PET-OMAD-S (machine-learned potential) gives RuSi (ruthenium monosilicide) in P4/nmm an energy relative to the P213 structure of 177.4 meV/atom. DFT-PBEsol predicts that NiSi (nickel monosilicide) in Pmmn (remark: doubtful: it includes the strain energy of another functional's geometry) has an energy relative to the P213 structure of -46.49 meV/atom. DFT-PBEsol gives low quartz (silica) (remark: doubtful: it includes the strain energy of another functional's geometry) an energy relative to the P213 structure of -18.13 meV/atom. MACE-MPA-0 (machine-learned potential) predicts that FeSi (iron monosilicide) in P63/mmc (hexagonal wurtzite as starting point) has an energy relative to the P213 structure of 729.4 meV/atom. DFT-PBEsol gives PtSi in Pmmn an energy relative to the P213 structure of -152.5 meV/atom. MACE-MPA-0 (machine-learned potential) gives CoSi in Fm-3m an energy relative to the P213 structure of 733.7 meV/atom. DFT-PBEsol predicts that ruthenium germanide (RuGe) in F-43m has an energy relative to the P213 structure of 926.8 meV/atom. PW91 predicts that CoGe (cobalt monogermanide) in P63/mmc (remark: doubtful: it includes the strain energy of another functional's geometry) has an energy relative to the P213 structure of 15.52 meV/atom. revPBE gives intermetallic PtAl in R-3m (remark: doubtful: it includes the strain energy of another functional's geometry) an energy relative to the P213 structure of 252.7 meV/atom.